Formula & Case & Method & Remark & Result \\
\hline
2L α-In$_2$Se$_3$ (tetrahedral sides inward, AcBbA/BcCaB → AcBbA/CaAbC sliding) & at 1 GPa vertical pressure, sites listed from the bottom up, capitals for anions & LDA & not checked against measurements; a layer's own planes slip at some shifts, so it may keep its form only by symmetry; a change to the β form may be easier than sliding & barrier height along the sliding path 34.18 meV per unit cell; area-normalised energy barrier to interlayer sliding 2.489 meV/Å^2 \\
bilayer of α-In2Se3-type Ga2Se3 (fourfold side up) on α-In2Se3-type Ga2Se3 (fourfold side down) sliding from AbBcA BcAaB to AbBcA CaBbC stacking & sites labeled bottom to top, uppercase for anions and lowercase for cations & optB86b-vdW & not checked against measurements; sensitive to the choice of valence shells; a change to the β form may be easier than sliding & sliding barrier (out of AbBcA BcAaB stacking) 26.85 meV per unit cell; sliding barrier per area (out of AbBcA BcAaB stacking) 2.147 meV/Å²; sliding barrier (out of AbBcA CaBbC stacking) 10.98 meV per unit cell \\
bilayer of α-In2Se3-type In2S3 (fourfold side down) sliding from AbBcA BaAcB to AbBcA CbBaC stacking & sites labeled bottom to top, uppercase for anions and lowercase for cations & rev-vdW-DF2 & not checked against measurements; rough, as the gap is nearly or fully closed; a layer's own planes slip at some shifts, so it may keep its form only by symmetry; sensitive to the choice of valence shells; a change to the β form may be easier than sliding & sliding barrier (out of AbBcA BaAcB stacking) 21.06 meV per unit cell; sliding barrier per area (out of AbBcA BaAcB stacking) 1.607 meV/Å²; sliding barrier (out of AbBcA CbBaC stacking) 20.82 meV per unit cell \\
bilayer of α-In2Se3-type Ga2S3 (fourfold side down) sliding from AbBcA BaAcB to AbBcA CbBaC stacking & sites labeled bottom to top, uppercase for anions and lowercase for cations & optB86b-vdW & not checked against measurements; sensitive to the choice of valence shells; a change to the β form may be easier than sliding & sliding barrier (out of AbBcA BaAcB stacking) 15.83 meV per unit cell; sliding barrier per area (out of AbBcA BaAcB stacking) 1.403 meV/Å²; sliding barrier (out of AbBcA CbBaC stacking) 13.95 meV per unit cell \\